Simulation summary

pristine tantalum (110) substrate, surface Ta atom (bonded to 10 Ta, and to Ga of the adsorbate; level with the adsorbate-free surface's top heavy atom; one of 3 alike) beside the adsorbed product of the step GaMe3 → GaMe2* + Me*, θ = 0.81 nm⁻² by r2SCAN+rVV10 (remark: the product may have lower forms) => minimum Ta–Ta bond length 2.78 angstrom, largest bonded Ta–Ta distance 3.33 angstrom, distance from surface Ta to the bonded Ga atom of the adsorbate 3.25 angstrom